Computed values

PBE+D3(BJ) gives Ta4SnSe10 [R3m] (+2.4% biaxial strain in the (0001) plane) a volume of 23 Å^3/atom.
rev-vdW-DF2 gives Sn<sub>2</sub>SSe [Amm2] a volume of 26 Å^3/atom.